Simulation summary

Crystal; Case; Functional; Remark; Fraction of incident light absorbed by the unsupported film at 589 nm [%]; Fraction of incident light absorbed by the unsupported film at 193 nm [%]
Mo2S2SeTe; sheet; PBEsol; doubtful: two programs disagree under PBEsol; 13.58; 11.46